Simulation summary

## amorphous Ge20Te32S24Se24
r2SCAN with HSE06's shift results
remark: a learned potential made the glass; this method failed a lab check: Tauc gap, between like materials
theoretical Tauc gap: 1.17 eV

## Si$_{0.54}$B$_{0.46}$O$_{0.92}$N$_{0.57}$ glass
r2SCAN with HSE06's shift results
remark: a learned potential made the glass
theoretical Tauc gap: 5.14 eV
refractive index at 633 nm: 1.651

## Nb$_2$O$_5$/Ta$_2$O$_5$-doped TiO$_2$ glass (11.5 mol% Nb$_2$O$_5$ and 3.4 mol% Ta$_2$O$_5$)
r2SCAN+rVV10 results
remark: a learned potential made the glass
density: 4.428 g/cm³
Young's modulus: 118 GPa
mean coordination of the cations: 5.67
mean bond length: 1.955 Å
formation energy: -3.18 eV/atom

## non-crystalline W$_{61}$Co$_{39}$
r²SCAN results
remark: a learned potential made the glass
density: 16.01 g/cm³
mean coordination: 12.6
mean bond length: 2.725 Å
formation energy: 0.323 eV/atom

## B$_{41}$N$_{33}$C$_{26}$ glass (ρ = 2.477 g/cm³)
r2SCAN+rVV10 results
remark: a learned potential made the glass
Young's modulus: 266 GPa
mean coordination: 3.17
mean bond length: 1.485 Å
formation energy: -0.387 eV/atom
pressure: 2.6 GPa

## TiO$_2$-Nb$_2$O$_5$-TeO$_2$ glass (20.9 mol% TeO$_2$ and 4.7 mol% Nb$_2$O$_5$, balance TiO$_2$)
r²SCAN results
remark: a learned potential made the glass
static dielectric constant: 24.2

## MgO/Al$_2$O$_3$-doped SiO$_2$ glass (5.2 mol% MgO and 4.7 mol% Al$_2$O$_3$)
a learned potential results
density: 2.226 g/cm³
number density: 66.81 atoms/nm³
mean coordination of the cations: 4.036

## amorphous H42B25N21C12 at 1.959 g/cm³
r2SCAN+rVV10 results
remark: a learned potential made the glass
Young's modulus: 125 GPa
mean coordination: 3.45
mean bond length: 1.490 Å
formation energy: -0.424 eV/atom
pressure: 11 GPa

## ZrO$_2$-TiO$_2$-Bi$_2$O$_3$ glass (23.5 mol% TiO$_2$ and 7 mol% Bi$_2$O$_3$, balance ZrO$_2$)
r²SCAN results
remark: a learned potential made the glass
static dielectric constant: 27.0

## Se$_{60}$Ge$_{23}$Si$_{17}$ glass
r²SCAN results
remark: a learned potential made the glass
static dielectric constant: 11.9

## Si$_{0.65}$Ba$_{0.35}$O$_{0.66}$N$_{0.66}$ glass
r2SCAN+rVV10 results
remark: a learned potential made the glass
density: 3.981 g/cm³
Young's modulus: 80.7 GPa
mean coordination of the cations: 5.11
mean bond length: 2.263 Å
formation energy: -2.13 eV/atom

## HfO$_2$-SiO$_2$-BaO glass (28 mol% SiO$_2$ and 20 mol% BaO, balance HfO$_2$)
r²SCAN results
remark: a learned potential made the glass
static dielectric constant: 12.3

## Ge$_{40}$S$_{36}$Se$_{24}$ glass
r2SCAN with HSE06's shift results
remark: a learned potential made the glass
refractive index at 1550 nm: 2.601

## N$_{0.5}$Si$_{0.4}$C$_{0.1}$ glass (ρ = 3.084 g/cm³)
r²SCAN results
remark: a learned potential made the glass
static dielectric constant: 9.51

## amorphous Hf61Ti39 oxide
r2SCAN with HSE06's shift results
remark: a learned potential made the glass
theoretical Tauc gap: 4.31 eV
refractive index at 633 nm: 2.224

## Al$_2$O$_3$/Na$_2$O-doped SiO$_2$ glass (10.9 mol% Al$_2$O$_3$ and 10.3 mol% Na$_2$O)
r2SCAN with HSE06's shift results
remark: a learned potential made the glass
theoretical Tauc gap: 6.65 eV
refractive index at 633 nm: 1.479